Computed values

With r²SCAN+rVV10, we obtain for the reaction O-InCl2* + H2O → O-InCl(OH)* + HCl (co-reactant's ligand exchange; following O-H* + InCl3 → O-InCl2* + HCl; the grafted In is bonded to one O and two OH of the surface) on OH-terminated β-Ga2O3(010) with 5.8 terminal OH/nm² plus 5.8 bridging OH/nm² (1.37 nm² cell) a Bader partial charge of the reacting gallium atom at the transition state of 2.05 e, a Bader partial charge of the reacting indium atom at the transition state of 1.94 e, a Bader partial charge of the reacting chlorine atom at the transition state of -0.51 e, a Bader partial charge of the reacting oxygen atom at the transition state of -1.22 e and a Bader partial charge of the reacting hydrogen atom at the transition state of 0.44 e.